DFT results

Formula  Symmetry  System  Method  H − H(R3m) [meV per atom]
ZnS  Fm-3m  at 12 GPa  PBE  -3.26
InTe  P-6m2  at 1.5 GPa  PBE+D3(BJ)  0.83